DFT results

1. monoclinic CrNbCl₆ (#12): r2SCAN+U+rVV10 E_form -1.4 eV atom⁻¹